Calculated properties

With HSE06, we obtain for the complex formed by nitrogen at the oxygen position and interstitial hydrogen in MgO (magnesium oxide) (charge -1, spin 1/2, about Cs symmetry, nucleus: H with 4 Mg at 1.85 to 1.88 Å and 4 O at 1.91 to 1.98 Å, part of the defect and with the most spin) (remark: this charge is never the stable one) an eigenvalue of A(¹H) closest to zero of 1204 MHz, a median-magnitude eigenvalue of A(¹H) of 1206 MHz and a strongest principal component of the ¹H hyperfine interaction of 1210 MHz.
Calculations on the complex formed by hafnium at the yttrium position and interstitial hydrogen in cubic Y2O3 (charge +1, spin 1/2, on the Y site with 6 O at a mean 2.28 Å, about C1 symmetry, nucleus: H with 6 O at 2.38 to 2.59 Å and 4 Y at 2.41 to 2.49 Å, part of the defect and with the most spin) with HSE06 (remark: this charge is never the stable one) yield an eigenvalue of A(¹H) closest to zero of 1122 MHz, a median-magnitude eigenvalue of A(¹H) of 1124 MHz and a strongest principal component of the ¹H hyperfine interaction of 1126 MHz.